monoclinic Ta2O5 (100)/tetragonal MoO2 (101); r2SCAN+rVV10 (remark: this method missed its lab check); out-of-plane high-frequency dielectric constant of the film: 5.12
Fm-3m CaF2(111) on Fm-3m CoSi2(111); r2SCAN+rVV10 (remark: this method missed its lab check); out-of-plane high-frequency dielectric constant of the film: 2.21
amorphous SiO2/Si1−xGex (x = 0.75) (001), slab 2 of 3; r2SCAN+rVV10 (remark: not checked against measurements); out-of-plane high-frequency dielectric constant of the film: 2.09
P-3m1 Ca(OH)2(0001) on monolayer InSe; r2SCAN+rVV10 (remark: this method missed its lab check); out-of-plane high-frequency dielectric constant of the film: 2.49
zircon-type ZrSiO4 (100)/cubic TaC (100); r2SCAN+rVV10 (remark: this method missed its lab check); out-of-plane high-frequency dielectric constant of the film: 3.83
orthorhombic perovskite YScO3 (100)/body-centered cubic Mo (110); r2SCAN+rVV10 (remark: this method missed its lab check); out-of-plane high-frequency dielectric constant of the film: 4.43
ferroelectric orthorhombic HfO2 (210)/hexagonal WC (11-20); r2SCAN+rVV10 (remark: this method missed its lab check); out-of-plane high-frequency dielectric constant of the film: 4.70
cubic CaF2 (111)/tetragonal Mo2N (101); r2SCAN+rVV10 (remark: this method missed its lab check); out-of-plane high-frequency dielectric constant of the film: 2.21